DFT results

compound & case & method & remark & stable charge across the gap of Si0.5Ge0.5 [e] \\
\hline
a Ge dangling bond (backed by two Si and one Ge) with N in place of the Ge near the interface of SiO2 on relaxed Si0.5Ge0.5(001) & 1.4 Å into the Si0.5Ge0.5 from interface 1 & HSE06 hybrid DFT & one site in one model; shallow levels aren't counted & 0.00 \\